Simulation summary

Formula; System; Method; Remark; Result
amorphous SiO2 with 4.1 OH groups/nm²; "C atom (bonded to 3 H and In; C-In 2.18 Å; one of 2 alike) of intact adsorbed InMe3, at a coverage of 0.69/nm²"; HSE06 ΔSCF on r2SCAN+rVV10 geometries; "its lab check passed, but had no case like this; one small patch, and a learned potential made the glass; the surface is metastable, as it has a lower form"; C 1s core-level binding energy (CLBE, from the surface's pre-adsorption vacuum level, aligned to one measured peak) 289.04 eV
Mo(110), with half a layer of O in threefold hollows (2×1); "C atom (bonded to F and 2 C; one of 2 alike) of intact adsorbed hexafluorobutadiene, coverage 0.89 per nm²"; PBEsol ΔSCF on r2SCAN+rVV10 geometries; "its lab check passed, but had no case like this; a bond of the surface opens"; Fermi-referenced C 1s XPS binding energy calibrated to a single measured peak 286.28 eV
hydroxylated monoclinic HfO2(-111), with 2.3 terminal OH and 2.3 bridging OH per nm²; C atom (bonded to O and Mo, and to O of the surface) of intact adsorbed Mo(CO)6, coverage 0.76 per nm²; HSE06 ΔSCF on r2SCAN+rVV10 geometries; "its lab check passed, but had no case like this; a bond of the surface opens; less sure, as electrons probably drifted into a level that the hole pulls down"; C 1s core-level binding energy (CLBE, from the surface's pre-adsorption vacuum level, aligned to one measured peak) 292.47 eV
gaseous 1-ethylcyclopentadiene (EtCpH); "C atom (bonded to H and 2 C; C-C 1.35 to 1.46 Å; the lower in binding energy of 2 such), in the isolated-molecule limit"; RPBE ΔSCF on r2SCAN+rVV10 geometries; -; "EB(C 1s) (E_vac = 0, calibrated to one experimental line) 289.76 eV; C 1s core-level shift with respect to C bound to 4 H atoms in gaseous CH4 -1.08 eV"
Ir(111)-(2×2)-O (θ = 1/4, fcc sites); "C atom (in CH3; bonded to 3 H, and to O of the surface) of reacted AlMeCl2 (split into AlCl2 (on Ir and O) and CH3 (on O)), at a coverage of 0.98/nm²"; r2SCAN ΔSCF on r2SCAN+rVV10 geometries; "its lab check passed, but had no case like this; other products may be lower"; Fermi-referenced C 1s XPS binding energy calibrated to a single measured peak 285.30 eV
gaseous triisopropylgallium (Ga(iPr)3); "C atom (bonded to H, 2 C and Ga; one of 3 alike), in the isolated-molecule limit"; RPBE ΔSCF on r2SCAN+rVV10 geometries; its lab check passed, but lacked some of these elements; "EB(C 1s) (E_vac = 0, calibrated to one experimental line) 289.40 eV; C 1s core-level shift with respect to C bound to 4 H atoms in gaseous CH4 -1.44 eV"
adsorbate-free CoSi2(111) cut to expose an intact Si-Co-Si sandwich layer; "C atom (bonded to 2 H and 2 C; one of 2 alike) of intact adsorbed BuSH, at a coverage of 0.91/nm²"; PBEsol ΔSCF on r2SCAN+rVV10 geometries; "its lab check passed, but had no case like this; the hole is probably overscreened in this small cell"; Fermi-referenced C 1s XPS binding energy calibrated to a single measured peak 284.81 eV
H/Ru(0001) (1 ML, fcc hollow); "C atom (in C4H10AlO; bonded to 3 H and C; one of 2 alike) of reacted AlMe2(OiPr) (split into C4H10AlO (on Ru) and CH4 (with H from the slab, with no bond to the surface)), at a coverage of 0.99/nm²"; PBEsol ΔSCF on r2SCAN+rVV10 geometries; "its lab check passed, but had no case like this; other products may be lower; the hole is probably overscreened in this small cell"; Fermi-referenced C 1s XPS binding energy calibrated to a single measured peak 284.66 eV
bare Cu(111); "C atom (bonded to H, N and 2 C; one of 2 alike) of intact adsorbed SiH3(NiPr2), coverage 1.14 per nm²"; PBEsol ΔSCF on r2SCAN+rVV10 geometries; "its lab check passed, but had no case like this; at best metastable, as a reacted form is lower; the hole is probably overscreened in this small cell"; Fermi-referenced C 1s XPS binding energy calibrated to a single measured peak 285.66 eV
gaseous tetrahydrofuran (THF); "C atom (bonded to 2 H and 2 C; one of 2 alike), in the isolated-molecule limit"; HSE06 ΔSCF on r2SCAN+rVV10 geometries; -; "EB(C 1s) (E_vac = 0, calibrated to one experimental line) 290.84 eV; C 1s core-level shift with respect to C bound to 4 H atoms in gaseous CH4 0.00 eV"
clean (101) face of TiO2 in the anatase structure; "C atom (in C5HF6O2; bonded to 3 F and C; one of 2 alike) of reacted hexafluoroacetylacetone (enol) (split into C5HF6O2 (on Ti) and H (on O)), at a coverage of 0.86/nm²"; r2SCAN ΔSCF on r2SCAN+rVV10 geometries; "its lab check passed, but had no case like this; other products may be lower"; C 1s core-level binding energy (CLBE, from the surface's pre-adsorption vacuum level, aligned to one measured peak) 297.63 eV
TiN(100) (clean surface); "C atom (in C4F5; bonded to 2 C and F) of reacted hexafluorobutadiene (split into C4F5 (on Ti) and F (on Ti)), at a coverage of 0.86/nm²"; RPBE ΔSCF on r2SCAN+rVV10 geometries; "its lab check passed, but had no case like this; other products may be lower"; Fermi-referenced C 1s XPS binding energy calibrated to a single measured peak 287.15 eV